MgScZrIr(1 1 0) in F-43m, #216, 14.1 Å film; SevenNet-l3i5+D3(BJ) (machine-learned potential) (remark: doubtful: the cells may differ in a second way, such as a distortion that only some of them made, so their differences needn't come from the stated change); surface energy 0.94 J/m²
CaMgAl(10-10) in P-62m, #189, 20.3 Å film; PBEsol; surface energy 0.97 J/m²